Simulation summary

| Compound | Case | Method | ¹⁴N isotropic hyperfine coupling constant [MHz] | ¹⁴N dipolar HFCC A_dip (A∥ = A_iso + 2A_dip) [MHz] | Quadrupolar coupling constant C_Q for nitrogen-14 [MHz] | Site spin magnetisation (Voronoi-cell integration) [electrons] |
|---|---|---|---|---|---|---|
| 2H-aluminum nitride | lithium-scandium pair (Li_Al–Sc_Al), charge +1, spin 3/2, about Cs symmetry, nucleus: N with 3 Al at 1.91 to 1.94 Å and 1 Li at 2.11 Å, with the most spin | DD-PBE0 on HSE06 geometries | 6.31 | 11.2 | 5.30 | 0.720 |